formula	symmetry	case	theory	remark	surface energy γ [J/m^2]
orthorhombic ordered Mg0.25Zn0.75O(010) slab	Pmn21, no. 31	-	DFT (r2SCAN)	-	1.14
Cd16Be3SnS20	I-4	(130) surface	DFT (r2SCAN)	-	0.40
rhombohedral Sc3Ni7B2(10-11) slab	R-3m, no. 166	non-spin-polarized	DFT (r2SCAN)	-	2.23
B1 beryllium oxide(331) slab	-	-	DFT (r2SCAN)	may be polar	2.06
La3Mg4Cd4Hf2Ta3O24	P1	(001) surface	DFT (r2SCAN)	-	1.27
orthorhombic tungsten dioxide(001) slab	Pnma, no. 62	-	DFT (r2SCAN)	-	1.74
ZrP2	P4/nmm	(001) surface	DFT (r2SCAN)	-	0.87
KMoO3	Pm-3m	(100) surface	r²SCAN+rVV10	-	1.13
hexagonal Ni6P2S(11-21) slab	P-62m, no. 189	non-spin-polarized	r²SCAN+rVV10	-	0.89
Rb3AsSe4	Pnma	(111) surface	DFT (r2SCAN)	-	0.20
ZnBeSe2	Pna21	(210) surface	DFT (r2SCAN)	-	0.43
LiInO2	R-3m	(10-14) surface	DFT (r2SCAN)	-	0.83